DFT results

crystal & symmetry & case & functional & remark & hole conductivity effective mass (directional harmonic mean) [mₑ] \\
\hline
orthorhombic ScPb2TaO6 & Pmm2, #25 & +2% uniaxial strain along [001], other dimensions held & r2SCAN & doubtful & 0.649 \\
hexagonal La2HfN2S2 & P-6m2, #187 & - & PBE & doubtful: the gap is so narrow that the bands may be inverted & 0.183 \\
alpha-quartz silica & P3121, #152 & - & revPBE & doubtful & 3.381 \\
rhombohedral Mg2LaTaO6 & R-3, #148 & +2% biaxial strain in the (0001) plane, other dimensions held & PBEsol & doubtful & 1.415 \\